Simulation summary

compound & space group & case & functional & remark & result \\
\hline
bare Cu(100) & - & reaction H2 → H* + H*, 1.01 nm² cell & r2SCAN+rVV10 & - & Bader charge on the reacting Cu atom in the transition state 0.13 e \\
gold & No. 225 & freestanding (111) thin film (t = 4.05 nm), d = 17 ML, current parallel to [10$\bar{1}$], T = 300 K & PBEsol + non-self-consistent spin-orbit coupling on rescaled r2SCAN geometries & not checked against measurements & ballistic electrical conductance per unit width with a rigid -0.2 eV shift of the Fermi level 45.9 G₀/nm; ballistic electrical conductance per unit width with a rigid -0.1 eV shift of the Fermi level 46.5 G₀/nm; ballistic electrical conductance per unit width with a rigid +0.1 eV shift of the Fermi level 47.3 G₀/nm; ballistic electrical conductance per unit width with a rigid +0.2 eV shift of the Fermi level 47.5 G₀/nm \\
the reaction IrH(PF3)4(g) + 1/6 CH3CH(CH3)OH(g) → Ir(s) + 4 PF3(g) + 1/2 CH4(g) + 1/6 H2O(g) & - & - & rev-vdW-DF2 & this method missed its lab check, putting depositions too far uphill & reaction energy without zero-point or thermal corrections 1.64 eV; free energy of reaction, ΔG$_r$, at 200 °C and a partial pressure of 1 bar for each gas -1.21 eV; free energy of reaction, ΔG$_r$, at 300 °C and a partial pressure of 1 bar for each gas -1.76 eV; free energy of reaction, ΔG$_r$, at 400 °C and a partial pressure of 1 bar for each gas -2.29 eV \\
the product complex of the gas-phase ligand exchange AlF3 + SiCl4 → AlClF2 + SiCl3F & - & singlet & PBE0-D3(BJ)//ωB97X-D3(BJ) & not checked against measurements & enthalpy at 298 K with respect to the infinitely separated reactants -74.8 kJ mol⁻¹ \\
NH3 adsorbed on a free monolayer of h-BN & - & coverage 0.74 per nm², intact & r2SCAN+rVV10 & - & surface deformation energy 0.00 eV; adsorbate deformation energy 0.00 eV; interaction energy (E$_{int}$) of the distorted fragments, adsorbate and surface -0.15 eV; ΔE$_c$,nl on adsorption (nonlocal dispersion term) -0.08 eV; adsorption-induced change in zero-point energy 0.03 eV; highest adsorbate harmonic frequency 3587 cm⁻¹ \\
Mo(110), with half a layer of O in threefold hollows (2×1) & - & N atom (in C8H24N4Ta; bonded to 2 C and Ta, and to Mo of the surface) of reacted Ta(NMe2)5 (split into C8H24N4Ta (on Mo and O) and C2H6N (on Mo)), coverage 0.89 per nm² & r2SCAN ΔSCF on r2SCAN+rVV10 geometries & not checked against measurements; other products may be lower & N 1s BE shift (adsorbate-free surface WF added, ref. avg. of inequivalent N atoms bonded to 2 C and Ta in PDMAT gas) 0.90 eV; initial-state part of the N 1s shift (relative to N bonded to 2 C and Ta in gaseous Ta(NMe2)5, the mean over its unlike such atoms, after adding the adsorbate-free surface's work function) 3.04 eV; final-state (screening) part of the N 1s shift (relative to N bonded to 2 C and Ta in gaseous Ta(NMe2)5, the mean over its unlike such atoms, after adding the adsorbate-free surface's work function) -2.14 eV \\
HfF4(100) & - & reaction Hf* + 4 F* + Zn(C2H5)2(g) → Hf vacancy + HfF3(C2H5)(g) + ZnF(C2H5)(g) at a top Hf atom (originally bonded to 6 F), 1.52 nm² cell & rev-vdW-DF2//r2SCAN+rVV10 & r2SCAN+rVV10 missed its lab check on which materials etch & overall ΔE per removed atom 3.70 eV \\
beta-trisilicon tetranitride & No. 176 & H$_{i}$-C$_{Si}$ complex, charge -1, atom: N with 2 Si at 1.62 Å, 1.8 Å from the defect & HSE06 ΔSCF on r2SCAN geometries & such values missed their lab check & N 1s BE shift referenced to the same crystallographic site in the pristine host -3.17 eV; N 1s XPS chemical shift vs. the mean of all nitrogen sites in the defect-free crystal -3.47 eV \\
hcp Sr & P63/mmc & r2SCAN structure & r2SCAN + Boltzmann transport with a constant mean free path & this method missed its lab check & apparent carrier density 1/(e·abs(⟨R$_H$⟩)) at 295 K 0.560 ×10²² cm⁻³; Hall mobility per nm of mean free path at 295 K 4.00 cm²/(V s) \\
C on O's site with added H near the interface of amorphous SiO2 on amorphous InGaZnO4 (model 2) & - & 1.7 Å into the amorphous SiO2 from interface 1 & r²SCAN & one site in one model; the passivant doesn't stay bonded at the defect; includes a wider rearrangement of the stack; the same calculation in HSE06 missed its lab check & ε(+3/+1) − E$_{VBM}$, a-InGaZnO$_4$ 0.43 eV \\
alpha-quartz silicon dioxide & - & H$_{i}$-B$_{Si}$ complex, spin state with total moment 1 μB for defect charge -1 and 0 μB for defect charge -2 & DD-r2SCAN + one-dimensional multiphonon theory with HSE06 coupling & one charge is never the lowest (negative U); it has rearranged away from the named sites; the pair isn't bound at some charges; one vibration describes it poorly; the repulsion is overstated; depends on where the coupling is taken; such values missed their lab check badly, and real capture can be far faster & direct multiphonon-emission cross section for conduction-band electron capture at 300 K, q = -1 6.5e-18 cm² \\
indium(III) arsenide & No. 216 & hydrogen interstitial at an intrinsic-type stacking fault with (111) fault plane, charge state +1, relative to its most stable bulk site on the lower-energy side of the polar fault & r2SCAN (VASP) & not checked against measurements; uncertain by about 0.005 eV from the potential step across the fault & site energy at 5.5 Å from the fault center toward the cation face, next to 1 As -0.022 eV; site energy at 13.1 Å from the fault center toward the cation face, next to 1 As 0.304 eV; site energy at 14.1 Å from the fault center toward the cation face, next to 1 As 0.004 eV \\
substrate-free Hf$_{0.5}$Zr$_{0.5}$O$_2$ film 7 cation layers thick, cut parallel to the (001) plane of the monoclinic P21/c crystal & - & clean surfaces, Hf and Zr occupying alternate lattice planes & one-shot HSE06 on r2SCAN+rVV10 orbitals and geometries & not checked against measurements & surface energy σ (mean of both faces) 1.55 J/m^2; total energy relative to the bulk m-phase (P21/c) 367.0 meV per cation; parent bulk phase energy with the monoclinic (P21/c) bulk set to zero 0.1 meV per cation \\
TiF$_4$ + HI → TiF$_3$I + HF (gas-phase protonolysis) & - & - & PW6B95-D3(BJ)//ωB97X-D3(BJ) & the same calculation in ωB97M-V missed its lab check on activation energies & ΔH‡(298 K) relative to separated reactants on the singlet surface 64.5 kJ mol⁻¹ \\
rhombohedral germanium monotelluride & - & point defect Ni$_{Ge}$ & r2SCAN+rVV10 with HSE06 band edges & spin-orbit coupling matters here, and is left out; a charge may not be stable; less sure for a partly filled d or f shell; this method missed its lab check & (0/-2) transition level above the valence band 0.20 eV; (0/-2) transition level below the conduction band 0.52 eV \\
HfO$_2$ with the monoclinic P21/c structure and 37.5% cationic substitution by Sn & - & stress-free, Hf$_{20}$Sn$_{12}$O$_{64}$ SQS supercell, one configuration & HSE06 on r2SCAN+rVV10 geometries & not checked against measurements; the monoclinic phase is strongly distorted & computed band gap E$_g$ (counting any defect levels) 4.90 eV \\